Computed values

According to DFT (r2SCAN), the (210) facet of PaCo₂Al (No. 225) (remark: perhaps lowered by a distortion) has a surface energy σ of 1.47 J m⁻².
According to r2SCAN+rVV10, the (213̄0) facet of Na₂Se₂ (No. 194) has a surface energy σ of 0.45 J m⁻².
At the DFT (r2SCAN) level, the (303̄1) facet of TaIr₇ (No. 187) shows a surface energy σ of 2.93 J m⁻².
At the DFT (r2SCAN) level, the (012) facet of Rb₂ZnSnO₄ (No. 29) shows a surface energy σ of 0.54 J m⁻².
According to DFT-PBEsol, the (112̄1) facet of LaPd₂Ga₃ (No. 191) has a surface energy σ of 1.29 J m⁻².
At the DFT (r2SCAN) level, the (110) facet of YPd₄Cu₆Au₂ (No. 71) shows a surface energy σ of 1.46 J m⁻².
According to DFT (r2SCAN), the (001) facet of ScWC₂ (No. 62) has a surface energy σ of 2.35 J m⁻².
At the DFT (r2SCAN) level, the (010) facet of Na₂MgSnSi₄O₁₂ (No. 13) shows a surface energy σ of 1.19 J m⁻².
According to DFT (r2SCAN), the (10-11) surface of Ti2V2AlC3 (P63/mmc) has a surface energy σ of 2.41 J m⁻².
According to DFT (r2SCAN), the (0001) facet of Mg₉W₁₂(OH)₂S₂₄I₄Cl₁₂ (No. 143) has a surface energy σ of 0.01 J m⁻².
At the DFT (r2SCAN) level, the (023) facet of Pd₁₃Si₂ (No. 2) shows a surface energy σ of 1.43 J m⁻².
According to r2SCAN+rVV10, the (111) facet of Ba₂InBi₂F (No. 19) has a surface energy σ of 0.59 J m⁻².
At the r2SCAN+rVV10 level, the (112̄) facet of RbKPbSnBr₂Cl₄ (No. 2) (remark: perhaps lowered by a distortion) shows a surface energy σ of 0.20 J m⁻².
According to DFT (r2SCAN), the (012) facet of BiNbO₄ (No. 2) has a surface energy σ of 0.65 J m⁻².
According to DFT (r2SCAN), the (110) facet of AlTaO₄ (No. 12) has a surface energy σ of 1.07 J m⁻².
At the r2SCAN+rVV10 level, the (112) surface of PtCuZn2 (I4/mmm) shows a surface energy σ of 1.54 J m⁻².
At the DFT (r2SCAN) level, the (001) surface of Ba2AgSi3 (Fddd) shows a surface energy σ of 0.89 J m⁻².
At the DFT (r2SCAN) level, the (101̄) facet of Mg₁₁InSe₈S₄ (No. 1) (remark: perhaps lowered by a distortion) shows a surface energy σ of 0.74 J m⁻².
According to r2SCAN+rVV10, the (111) facet of Cs₂NaBiBr₆ (No. 225) has a surface energy σ of 0.24 J m⁻².
According to r2SCAN+rVV10, the (021) facet of Be₄Ga₃Ge₂As₃Te₄ (No. 17) has a surface energy σ of 0.79 J m⁻².
According to DFT (r2SCAN), the (211) facet of ZnTe (No. 216) has a surface energy σ of 0.48 J m⁻². In experiments on ZnTe (F-43m), the surface energy is 0.56 J/m² ((110) face, fracture energy, fracture experiments).
At the DFT (r2SCAN) level, the (201̄) facet of Pb₁₅Zr₁₆TeO₄₈ (No. 8) (remark: perhaps lowered by a distortion) shows a surface energy σ of 0.84 J m⁻².
According to DFT (r2SCAN), the (101̄1) facet of SrZn₂P₂ (No. 164) has a surface energy σ of 0.48 J m⁻².
According to DFT (r2SCAN), the (101) facet of HoOF (No. 62) has a surface energy σ of 1.03 J m⁻².
At the DFT (r2SCAN) level, the (0001) surface of YAg2SnTe4 (R-3m) shows a surface energy σ of 0.28 J m⁻².
At the DFT (r2SCAN) level, the (101) surface of La3Ti20N30 (P2/m) shows a surface energy σ of 1.03 J m⁻².
According to DFT (r2SCAN), the (100) facet of VW (No. 221) has a surface energy σ of 3.74 J m⁻².
At the DFT (r2SCAN) level, the (221) surface of CoPt2Zn (P4/mmm) shows a surface energy σ of 1.84 J m⁻².
At the DFT (r2SCAN) level, the (120) facet of BeGeAs₂ (No. 33) shows a surface energy σ of 0.80 J m⁻².
At the r2SCAN+D4 level, the (0001) facet of NdSiC₆ (No. 191) shows a surface energy σ of 0.19 J m⁻².
At the r2SCAN+rVV10 level, the (011) facet of CsCa₂Cl₅ (No. 2) shows a surface energy σ of 0.22 J m⁻².
At the DFT (r2SCAN) level, the (100) facet of PbSi₂O₅ (No. 62) shows a surface energy σ of 0.26 J m⁻².